| formula | space group | system | functional | remark | isotropic ⁶⁷Zn hyperfine coupling a [MHz] | axial ⁶⁷Zn hyperfine coupling b (A∥ = a + 2b) [MHz] |
|---|---|---|---|---|---|---|
| InGaZnO₄ (IGZO) | No. 10 | pair made of Zn-site Li and O-site F, Ga and Zn ordered in rows, charge +2, spin 1, on the O site with 3 In and 1 Zn at a mean 2.12 Å, about C1 symmetry, nucleus: Zn with 4 O at 1.93 to 1.99 Å, 2.55 Å from the atom with the most spin | DD-PBE0 on HSE06 geometries | the isotropic part lacks core polarization | -8.94 | 0.95 |
| ZnO (zinc oxide) | - | zinc–oxygen divacancy, charge +2, spin 1, about Cs symmetry, nucleus: Zn with 4 O at 1.94 to 2.01 Å, 2.01 Å from the atom with the most spin, mean of 2 alike, the higher in isotropic coupling's size of 2 such | r²SCAN on HSE06 geometries | the isotropic part lacks core polarization | -10.4 | 1.38 |